Calculated properties

At the DFT-r2SCAN level, a Ga atom (bonded to 5 O; 3.12 Å from the defect) at an O vacancy holding two H (charge +2; as one H on metal and a hydroxyl; the missing O was bonded to 2 Ga and 1 Zn; nearest metals Ga at 2.0 Å, Zn at 2.1 Å, Ga at 2.5 Å, Ga at 3.1 Å and In at 3.4 Å) in amorphous InGaZnO4 (remark: such values missed their lab check; a learned potential made the glass) shows a quadrupole coupling C_Q of ⁷¹Ga of -12.8 MHz and a field-gradient asymmetry η of 0.45.